Computed values

| crystal | case | method | remark | energy barrier for the surface reaction from the adsorbed initial state [eV] |
|---|---|---|---|---|
| dissociation of adsorbed Ru(cyclo[CCHCHCHCH]) into Ru* and cyclo[CCHCHCHCH]* on Ru(0001) | - | r2SCAN+rVV10//rev-vdW-DF2 | the same calculation in rev-vdW-DF2 missed its lab check | 0.89 |
| dissociation of adsorbed MoOCl4 into adsorbed MoCl4 and O on C2H5-precovered Mo(110) (3.6 C2H5 per nm²) | surface cell area 1.12 nm² | optB88-vdW//rev-vdW-DF2 | the same calculation in rev-vdW-DF2 missed its lab check on clean surfaces' barriers; the layer rearranges into a higher form than its reference, and a lower one may exist; an adsorbed state may be short-lived; it may split as it lands; the barrier may be too high, as the path starts above the reactants' lowest state | 0.50 |